Task: estimate the derived from r2SCAN and from the RPA on formation and cohesion (on PBE's orbitals) result for cubic Rh₃H₈ (rhodium hydride) (Pm3̄m).
Answer: random-phase approximation (RPA) correction to the energy of formation 0.14 eV atom⁻¹